- Si2N2O (space group Cmc21), As migration by the interstitial mechanism, path: the lowest for long-range travel along one line, charge +1: DD-r2SCAN (remark: a change of spin could lower the barrier; a rival form or path lies close; not checked against measurements) volume of migration, defined as +∂E_m/∂p -0.3 Å^3, rate of change of the diffusion barrier with equibiaxial tensile strain in the (001) plane -52 meV/%, change in migration barrier per unit tensile strain, uniaxial stress along [100] -47 meV/%
- monoclinic zirconia (space group P2_1/c, #14), migration of the Ag interstitial, path: the lowest for long-range travel, charge +2: r2SCAN (remark: a rival form or path lies close; not checked against measurements) volume of migration, defined as +∂E_m/∂p 13.4 Å^3
- anatase titanium dioxide, migration of the Ca interstitial, path: the lowest for long-range travel, charge +2: HSE06 (remark: a rival form or path lies close; not checked against measurements) volume of migration, defined as +∂E_m/∂p 3.7 Å^3, rate of change of the diffusion barrier with equibiaxial tensile strain in the (001) plane -21 meV/%, (∂E_m/∂ε)_min over orientations, uniaxial stress along [100], tension positive -185 meV/%, largest (most positive) strain coefficient of the migration energy among orientations, under uniaxial tension along [100] 168 meV/%
- α-quartz germanium dioxide, migration of the vanadium interstitial, path: the lowest for long-range travel along one line, charge +2: DD-r2SCAN (remark: a rival form or path lies close; not checked against measurements) volume of migration, defined as +∂E_m/∂p -2.0 Å^3
- cubic scandium oxide, Vac_{Sc}-mediated Y_{Sc} diffusion, path: the lowest for long-range travel along one line, charge -3: PBEsol (remark: a rival form or path lies close; not checked against measurements) volume of migration, defined as +∂E_m/∂p 0.6 Å^3, biaxial strain sensitivity of the activation energy for migration, (001) plane, tension positive, signed minimum over orientations -131 meV/%, rate of change of the diffusion barrier with equibiaxial tensile strain in the (001) plane, highest value over orientations 109 meV/%, (∂E_m/∂ε)_min over orientations, uniaxial stress along [110], tension positive -127 meV/%, largest (most positive) strain coefficient of the migration energy among orientations, under uniaxial tension along [110] 74 meV/%
- rhombohedral lanthanum aluminate, migration of the K interstitial, path: the lowest for long-range travel, charge +1: PBEsol (remark: rough, as the host's stress is far from linear; a rival form or path lies close; not checked against measurements) volume of migration, defined as +∂E_m/∂p 4.6 Å^3, rate of change of the diffusion barrier with equibiaxial tensile strain in the (001) plane -90 meV/%, (∂E_m/∂ε)_min over orientations, uniaxial stress along [100], tension positive -235 meV/%, largest (most positive) strain coefficient of the migration energy among orientations, under uniaxial tension along [100] 109 meV/%
- rock-salt ZrN (space group Fm-3m), Ni migration by the vacancy mechanism, path: the lowest for long-range travel, on Zr's site, paired with a vacancy of Zr: r2SCAN (remark: a rival form or path lies close; not checked against measurements) volume of migration, defined as +∂E_m/∂p 5.0 Å^3, biaxial strain sensitivity of the activation energy for migration, (001) plane, tension positive, signed minimum over orientations -152 meV/%, rate of change of the diffusion barrier with equibiaxial tensile strain in the (001) plane, highest value over orientations -111 meV/%, (∂E_m/∂ε)_min over orientations, uniaxial stress along [100], tension positive -69 meV/%, largest (most positive) strain coefficient of the migration energy among orientations, under uniaxial tension along [100] -35 meV/%
- theta-Al2O3 (space group C2/m), Cl migration by the interstitial mechanism, path: the lowest for long-range travel along one line, charge +1: r2SCAN (remark: a rival form or path lies close; not checked against measurements) volume of migration, defined as +∂E_m/∂p -1.0 Å^3, rate of change of the diffusion barrier with equibiaxial tensile strain in the (001) plane 31 meV/%, change in migration barrier per unit tensile strain, uniaxial stress along [100] -91 meV/%